PbAgCoFe (space group F-43m); DFT-PBE; crystal density 10.67 g/cc; avg. NN distance r<sub>NN</sub> 2.791 Å; cell parameter a 6.445 Å; Ag-site bond length averaged over the 8 nearest neighbours 2.791 Å